Simulation summary

r2SCAN+rVV10 run on C19H15N3O2 (#2) finished: electron mass 8° off the [110] direction = 2.1 m₀, electron mass 22° off the [1−10] direction = 10 m₀, electron mass 12° off the [10−1] direction = 33 m₀
r2SCAN run on Ba2Ag5Zn4 (C2/m) finished: volume-normalised absorption cross-section of a small spherical particle in water over 400–700 nm = 28 μm²/μm³, volume-normalised absorption cross-section of a small spherical particle in water over 700–1350 nm = 4.4 μm²/μm³